DFT-r2SCAN gives Zr on ZnTe(001) a specific interfacial energy of -0.407 J/m2.
r²SCAN+rVV10 with HSE06 band edges predicts that the tetragonal CuAl2(211)/tetragonal SrCu2O2(100) interface (remark: this method failed a lab check: a barrier's change between two metals on one substrate) has a Schottky barrier to the conduction band of 1.52 eV and a Schottky barrier to the valence band of 1.57 eV.
r²SCAN+rVV10 predicts that cubic YIr2(100) grown on orthorhombic Sb2S3(100) has a smallest cross-interface atomic separation of 2.42 Å and an interface dipole (ID) of -1.72 eV.
r²SCAN+rVV10 predicts that cubic CoGa(111) grown on monoclinic La2Si2O7(001), fit 2 has a smallest cross-interface atomic separation of 1.87 Å and an interface dipole (ID) of 0.165 eV.
r²SCAN+rVV10 gives Fm-3m Pt(110) on F-43m CuBr(110) a smallest cross-interface atomic separation of 2.47 Å and an interface dipole (ID) of 0.475 eV.
r²SCAN+rVV10 with HSE06 band edges predicts that P63/mmc BN(0001) on C2/m Ga2O3(100) has a valence band lineup (BN measured from Ga2O3) of 1.41 eV and a conduction band lineup (BN measured from Ga2O3) of 2.76 eV.
r²SCAN+rVV10 gives orthorhombic KCuO2(110) grown on rhombohedral MoS2(0001) an ideal work of separation (W_sep) of 0.289 J/m2, a smallest cross-interface atomic separation of 3.19 Å and an interface dipole (ID) of -0.863 eV.
r²SCAN+rVV10 gives trigonal Si3N4(10-10) grown on rhombohedral RbLaS2(0001) an ideal work of separation (W_sep) of 1.47 J/m2, a smallest cross-interface atomic separation of 2.18 Å and an interface dipole (ID) of 4.79 eV.
r²SCAN+rVV10 predicts that orthorhombic Ru2Si(010) grown on tetragonal HfO2(100) (remark: this method failed a lab check: work of separation) has an ideal work of separation (W_sep) of 1.63 J/m2.
r²SCAN+rVV10 predicts that cubic Fe4N(100) grown on fcc Al(100) has an ideal work of separation (W_sep) of 4.12 J/m2, a smallest cross-interface atomic separation of 2.43 Å and a Φ(Fe4N) − Φ(Al) of -0.140 eV.
r²SCAN+rVV10 gives cubic TiN(100) grown on cubic ZrO2(111) a smallest cross-interface atomic separation of 1.98 Å and an interface dipole (ID) of -0.367 eV.
r²SCAN+rVV10 gives tetragonal HfO2(100) grown on cubic BP(110) an ideal work of separation (W_sep) of 1.42 J/m2, a smallest cross-interface atomic separation of 1.39 Å and an interface dipole (ID) of -1.65 eV.